DFT results

Crystal, System, Method, Remark, Bader charge of the reacting O atom at the transition state [e], Bader charge of the reacting Cl atom at the transition state [e]
non-crystalline SiO₂ with 4.1 surface OH groups per square nanometer, "reaction O-[C3H9Si]* + Si2Cl6 → O-Si(SiCl3)Cl2* + [C3H9Si]Cl at a full inhibitor layer of (dimethylamino)trimethylsilane (bound by SiMe3(NMe2) + H* → SiC3H9* + C2H7N; 2.8 per nm²), 1.45 nm² cell", r2SCAN+rVV10, an unconfirmed saddle; one patch of a glass that a learned potential made; the slab has a lower form, -1.66, -0.73